Formula & System & Functional & Remark & Peak energy of the proposed reaction pathway with respect to the gaseous reactant [eV] \\
\hline
loss of CH3CH(CH2)CH3 from adsorbed Al(CH3CH(CH2)CH3)I2, giving AlI2* + CH3CH(CH2)CH3* on Al-terminated D023-ZrAl3(110) & - & r²SCAN+rVV10//rev-vdW-DF2 & the same calculation in rev-vdW-DF2 missed its lab check; no saddle, as the path falls straight to the products; a reactant or product has no intact minimum & -2.17 \\
O2* → 2O* step on Ir(211) precovered with methylcyclopentadienyl (MeCp) at 1.6 per nm² & in-plane cell area 1.82 nm² & optB88-vdW//rev-vdW-DF2 & the same calculation in rev-vdW-DF2 missed its lab check on clean surfaces' barriers; any barrier to entering the layer is left out; no saddle was found on the path & -2.69 \\